{"compound": "tetragonal SrYSn6", "space_group": "#123", "method": "PBEsol+SOC", "unscreened plasma energy ħω_pl [eV]": 5.9, "vF,rms [×10⁶ m/s]": 0.86, "spin-summed Fermi-level DOS [per eV per atom]": 0.46, "Eliashberg coupling constant λ": 0.71, "electron–phonon transport coupling constant λtr": 0.72, "energy below which phonons contribute 50% of the transport coupling constant λtr [meV]": 8.3}
{"compound": "Ti2ZnC MAX phase", "method": "r²SCAN", "unscreened plasma energy ħω_pl [eV]": 4.2, "vF,rms [×10⁶ m/s]": 0.44, "logarithmic moment ωln of the Eliashberg function [meV]": 16, "λ-weighted rms phonon frequency √⟨ω²⟩ [meV]": 31, "electron-phonon coupling constant λ times mean square phonon energy [meV²]": 420, "λ-weighted median phonon energy [meV]": 12}
{"compound": "tetragonal Mg14ZnIn", "space_group": "#123", "method": "r²SCAN", "unscreened plasma energy ħω_pl [eV]": 7.3, "vF,rms [×10⁶ m/s]": 1.06, "spin-summed Fermi-level DOS [per eV per atom]": 0.39, "Eliashberg coupling constant λ": 0.33, "electron–phonon transport coupling constant λtr": 0.30, "energy below which phonons contribute 50% of the transport coupling constant λtr [meV]": 16}
{"compound": "cubic YMgCu4", "space_group": "#216", "method": "r²SCAN", "unscreened plasma energy ħω_pl [eV]": 4.7, "vF,rms [×10⁶ m/s]": 0.57, "logarithmic moment ωln of the Eliashberg function [meV]": 16, "λ-weighted rms phonon frequency √⟨ω²⟩ [meV]": 18, "electron-phonon coupling constant λ times mean square phonon energy [meV²]": 81, "λ-weighted median phonon energy [meV]": 16}
{"compound": "NiAs-type PtSn", "method": "r²SCAN", "plasma energy ħω_p along a [eV]": 8.1, "c-axis plasma frequency [eV]": 5.9}
{"compound": "hexagonal YPtSn", "space_group": "#189", "method": "r²SCAN", "plasma energy ħω_p along a [eV]": 2.2, "c-axis plasma frequency [eV]": 4.0}
{"compound": "hexagonal Co3Pd", "space_group": "#194", "method": "PBEsol", "majority-spin plasma energy [eV]": 4.9, "majority-spin density of states at the Fermi level [per eV per atom]": 0.14, "electron-phonon coupling strength in the majority-spin channel": 0.069, "electron–phonon transport coupling constant λtr for majority-spin carriers": 0.067, "ħω_p (minority spin) [eV]": 2.6, "minority-spin density of states at the Fermi level [per eV per atom]": 0.49}
{"compound": "tetragonal SrPdCuGe2", "space_group": "#119", "method": "r²SCAN", "unscreened plasma energy ħω_pl [eV]": 5.5, "vF,rms [×10⁶ m/s]": 0.68, "spin-summed Fermi-level DOS [per eV per atom]": 0.48, "Eliashberg coupling constant λ": 0.65, "electron–phonon transport coupling constant λtr": 0.64, "energy below which phonons contribute 50% of the transport coupling constant λtr [meV]": 9.6}